With rev-vdW-DF2 on r2SCAN+rVV10 geometries, we obtain for single Pt atom on free-standing graphene with a six-atom vacancy (one ring removed) whose 6 edge atoms are each terminated by one F (remark: the same calculation in r2SCAN+rVV10 missed its lab check) an energy relative to the free atom (at the transition state for passing through) of -0.36 eV and an energy relative to an adatom on the pristine sheet (at the transition state for passing through) of 1.50 eV. With rev-vdW-DF2 on r2SCAN+rVV10 geometries, we obtain for single Nb atom on free-standing graphene with a six-atom vacancy (one ring removed) whose 6 edge atoms are each terminated by one H (remark: the same calculation in r2SCAN+rVV10 missed its lab check; the highest hop lies on one face, not in the crossing) an energy relative to the free atom (at the transition state for passing through) of -1.34 eV and an energy relative to an adatom on the pristine sheet (at the transition state for passing through) of 0.12 eV. Calculations on one In atom on a substrate-free 1H-TaS2 single layer with an isolated S vacancy in the upper atomic plane of S with r2SCAN+rVV10 on rev-vdW-DF2 geometries (remark: this method missed its lab check; noisy, as this method makes the sheet falsely magnetic) yield an energy relative to the free atom (at the transition state for passing through) of 1.70 eV and an energy relative to an adatom on the pristine sheet (at the transition state for passing through) of 4.74 eV. Calculations on single Bi atom on unsupported graphene with a six-carbon pore, one hexagon in size, whose 6 pore-edge atoms are substituted by O with RPBE on r2SCAN+rVV10 geometries (remark: the same calculation in r2SCAN+rVV10 missed its lab check; the top is a crossing of two electronic states) yield an energy relative to the free atom (at the transition state for passing through) of 1.83 eV and an energy relative to an adatom on the pristine sheet (at the transition state for passing through) of 1.71 eV.